When the band of the umbrella of CH3 bonded to C (2 modes per cell) at the reacting site after the step O-SiMe3* + AlMe2(OiPr) → O-AlMe(OiPr)* + SiMe4 (earlier: SiMe3(NMe2) binds at O-H and loses NMe2 as HNMe2) on α-cristobalite SiO₂(101) with a single-silanol density of 4.9 nm⁻² (1.6 nm² cell) is calculated with rev-vdW-DF2 (remark: such values missed their lab check in r2SCAN+rVV10; the product may have lower forms), the intensity-weighted centroid of the harmonic frequencies is 1355 cm-1. When the band of the C-O stretch of CO bonded to W (mixed with the C-O stretch of CO bonded to Ru; the lower in wavenumber of 2 such; one mode per cell) at the reacting site after the step W(CO)5* → W(CO)4* + CO* (earlier: W(CO)6 dissociates at its bond to CO) on bare (0001)-oriented Ru (1.0 nm² cell) is calculated with r2SCAN+rVV10 (remark: such values missed their lab check in r2SCAN+rVV10; the product may have lower forms), the harmonic vibrational frequency is 2052 cm-1.